Calculated properties

HSE run on 4H-silicon carbide, germanium-for-silicon substitution next to a fluorine-for-carbon substitution, 4H polytype, charge 0, spin 1/2, on the hexagonal site of Si and the quasi-cubic site of C, about C1 symmetry, nucleus: F with 1 Si at 1.65 Å, part of the defect, 2.27 Å from the atom with the most spin (remark: in a test radical the isotropic part was over 25% off the all-electron value) finished: isotropic ¹⁹F hyperfine coupling a = 152 MHz, axial ¹⁹F hyperfine coupling b (A∥ = a + 2b) = 14.9 MHz
r2SCAN on HSE06 geometries run on HZO (space group Pc), nitrogen-for-oxygen substitution next to a fluorine-for-oxygen substitution, polar orthorhombic phase, Hf and Zr in alternate (001) planes, charge -1, spin 1/2, on the O site with 1 Hf and 2 Zr at a mean 2.11 Å and the O site with 2 Hf and 2 Zr at a mean 2.19 Å, about C1 symmetry, nucleus: F with 2 Zr at 2.17 to 2.33 Å and 1 Hf at 2.25 Å, part of the defect, 2.17 Å from the atom with the most spin (remark: in a test radical the isotropic part was over 25% off the all-electron value) finished: isotropic ¹⁹F hyperfine coupling a = 5.33 MHz, axial ¹⁹F hyperfine coupling b (A∥ = a + 2b) = 7.51 MHz
PBEsol on HSE06 geometries run on hafnium oxide (space group Pca2₁), lanthanum-for-hafnium substitution next to a fluorine-for-oxygen substitution, charge +1, spin 1/2, on the O site with 3 Hf at a mean 2.10 Å, about C1 symmetry, nucleus: F with 2 Hf at 2.11 to 2.18 Å and 1 La at 2.46 Å, part of the defect, 3.41 Å from the atom with the most spin (remark: a lower, rearranged state exists; the electron may be partly the host's own; in a test radical the isotropic part was over 25% off the all-electron value) finished: isotropic ¹⁹F hyperfine coupling a = 0.57 MHz, axial ¹⁹F hyperfine coupling b (A∥ = a + 2b) = 1.24 MHz
PBEsol on HSE06 geometries run on alpha-quartz germanium dioxide, fluorine-for-oxygen substitution next to a fluorine-for-oxygen substitution, charge +1, spin 1/2, about C1 symmetry, nucleus: F with 1 Ge at 1.79 Å, part of the defect, 2.18 Å from the atom with the most spin (remark: this charge is never the stable one; in a test radical the isotropic part was over 25% off the all-electron value) finished: isotropic ¹⁹F hyperfine coupling a = 667 MHz, axial ¹⁹F hyperfine coupling b (A∥ = a + 2b) = 152 MHz
HSE run on alpha-Al2O3 (space group R-3c), Cl on O's site next to F on O's site, charge +1, spin 1/2, about C1 symmetry, nucleus: F with 2 Al at 1.77 to 1.81 Å, part of the defect, 2.51 Å from the atom with the most spin (remark: this charge is never the stable one; in a test radical the isotropic part was over 25% off the all-electron value) finished: isotropic ¹⁹F hyperfine coupling a = 1513 MHz, axial ¹⁹F hyperfine coupling b (A∥ = a + 2b) = 110 MHz
PBEsol on HSE06 geometries run on monoclinic ZrO2 (space group P21/c), C on O's site next to F on O's site, charge 0, spin 1/2, on the O site with 4 Zr at a mean 2.21 Å and the O site with 3 Zr at a mean 2.09 Å, about C1 symmetry, nucleus: F with 3 Zr at 2.12 to 2.35 Å, part of the defect, 2.64 Å from the atom with the most spin (remark: this charge is never the stable one; in a test radical the isotropic part was over 25% off the all-electron value) finished: isotropic ¹⁹F hyperfine coupling a = -10.1 MHz, axial ¹⁹F hyperfine coupling b (A∥ = a + 2b) = 3.17 MHz